SiBr2I2* on Si-terminated ZrSi2(021) (c < a < b) was studied in detailed balance with unit sticking on rev-vdW-DF2 (remark: this method missed its lab check on binding energies; some starts fell apart, so it may be short-lived), where its log10 of the desorption rate constant in s⁻¹ at 200 °C equals 8.5, its log10 of the desorption rate constant in s⁻¹ at 300 °C equals 9.9 and its log10 of the desorption rate constant in s⁻¹ at 400 °C equals 10.9.
An In atom (bonded to 5 O; 3.03 Å from the defect) at interstitial H (charge +1; as a hydroxyl; nearest metals Ga at 2.5 Å, Ga at 2.5 Å, Ga at 2.8 Å, Ga at 2.8 Å and In at 3.0 Å) in amorphous In-Ga-Zn oxide (In:Ga:Zn = 1:4:1) was studied in r²SCAN (remark: not checked against measurements; a learned potential made the glass; without the cell's charged background, about 0.2 eV higher per unit of positive charge; with the core hole its sign may differ), where its initial-state In 1s binding energy relative to the average for indium in the defect-free film equals 0.12 eV and its initial-state ΔBE(In 1s) vs. the same atom without the defect equals 0.06 eV.
Within r2SCAN on r2SCAN+rVV10 geometries, a C atom (bonded to H and 2 C) of intact adsorbed hexafluoroacetylacetone (enol) on hydroxyl-terminated wurtzite ZnO(0001) with bridging OH at a surface density of 5.6 nm⁻² (at a coverage of 0.92/nm²) (remark: the slab has an unscreened polarization field; a bond of the surface opens) is found to have a net Bader charge of the carbon atom in the ground state of 0.09 e, a net Bader charge of the core-ionized carbon atom, core-hole charge included of -1.20 e and an adsorbate Bader electron gain in the core-hole state (overstates charge transfer) of 0.24.
Within PBEsol on r2SCAN geometries, one impact of a neutral 25 eV Xe atom on clean Cu(111) surface (normal incidence, aimed 0.1 Å from the topmost Cu atom, impact parameters 0.10 Å to top-layer Cu and 1.36 Å to Cu lying 2.1 Å below the top, slab temperature 0 K, at maximum force on the projectile) (remark: not checked against measurements; one trajectory, not a mean) is found to have a relative potential energy (reference: substrate at rest, projectile far from the surface) of 8.92 eV.
I at a vacancy trap on the Ru sublattice of RuSi (ruthenium silicide) in Pm-3m (I with 8 Si and 6 Ru neighbors) was studied in PBEsol on rescaled r2SCAN geometries (remark: not checked against measurements; the small cell strains the interstitial, raising its energy), where its binding energy Eb between the vacancy and the I interstitial (zero-point vibrations omitted, positive if binding is favourable) equals 5.32 eV and its zero-point-corrected vacancy binding energy E_bind of interstitial I (ZPE from r2SCAN, positive when binding is favorable) equals 5.33 eV.
Within PBEsol (partly with r2SCAN force constants) + T-matrix and Boltzmann transport, a Na dopant on a Ga site in zinc-blende GaSb in F-43m (q = -2, Na relaxed into a vacancy–Na_i-like complex, phonon–electron scattering omitted, n_def = 1 × 10^20 cm^-3) (remark: the same calculation in r2SCAN missed its lab check on dopants that give free carriers; the defect's scattering is probably a little low; from a small supercell, whose images affect the defect strongly; the host's gap nearly or wholly closes in this functional) is found to have a lattice thermal conductivity at 300 K with a boundary scattering length of 20 nm of 2.44 W/m-K, a lattice thermal conductivity at 300 K with a boundary scattering length of 100 nm of 3.83 W/m-K and a lattice thermal conductivity at 300 K with a boundary scattering length of 1000 nm of 6.00 W/m-K.
Within HSE06 ΔSCF, a Ga atom (bonded to 3 N at 1.93 to 1.94 Å; 2.0 Å from the defect's centre; 4.2 Å into the GaN from the interface at the N face (000-1) of GaN) at an N vacancy (charge +1; 3.6 Å into the GaN from the interface at the N face (000-1) of GaN) in a stack of pseudomorphic Al0.25Ga0.75N on GaN(0001) (remark: atoms' shifts narrowly missed their lab check; one small model of the interface; the alloy is an ordered stand-in) is found to have a Ga 2p BE shift (reference: mean line position inside defect-free GaN) of 0.59 eV.
The band of the Mo-Cl stretch of Cl bonded to Mo and W (mixed with the Mo-Cl stretch of Cl bonded to Mo and two W; one mode per cell) at the reacting site before the step MoCl3* → MoCl2* + Cl* (earlier: MoCl5 dissociates at its bond to Cl, then the fragment gives Cl to the face) on clean W(110) surface (1.1 nm² surface cell) was studied in GGA-PBEsol (remark: not checked against measurements; one Cl had left the Mo atom beforehand, which the equation doesn't show), where its integrated IR absorption intensity per cell, polarised along the surface normal equals 0.2 km/mol.
Within ωB97M-V//r2SCAN+rVV10, SiHMe3 adsorbed on bare GaN(10-10) (adsorbed without dissociation, 1.01/nm²) (remark: not checked against measurements; at best metastable, as a reacted form is lower in r2SCAN+rVV10) is found to have a binding energy to the surface (negative if bound) of -0.92 eV.
Within r2SCAN+rVV10, a Pb dopant on a Mo site in 2H-MoTe2 in P63/mmc is found to have a nearest-neighbour Pb–Te distance, charge state -2 of 2.92 Å and a Pb off-site displacement, q = -2 of 0.36 Å.
A Cu dopant on a Si site in 3C-SiC (3C polytype, charge +1, spin 1, about C3v symmetry, nucleus: Si with 4 C at 1.87 to 1.89 Å, 3.11 Å from the atom with the most spin, mean of 6 alike) was studied in r2SCAN on HSE06 geometries (remark: the isotropic part lacks core polarization), where its ²⁹Si isotropic hf coupling (Axx + Ayy + Azz)/3 equals 6.07 MHz and its ²⁹Si anisotropic HFCC A_aniso (A∥ = A_iso + 2A_aniso) equals -0.73 MHz.
SiH3Cl(a) → SiH2Cl(a) + H(a) on Si-terminated t-MoSi2(112) predosed to a coverage of 5.6 I atoms/nm² (supercell area of 1.24 nm²) was studied in RPBE//rev-vdW-DF2 (remark: not checked against measurements; the surface itself rearranges; the layer rearranges into a higher form than its reference, and a lower one may exist; an adsorbed state may be short-lived; the search may have missed a lower arrangement of the layer), where its ΔEr (each adsorbed species calculated separately) equals 1.20 eV.